Simulation summary

DFT-r2SCAN predicts that KInH2O2 (Pm) has an electron band mass of 0.05 m₀.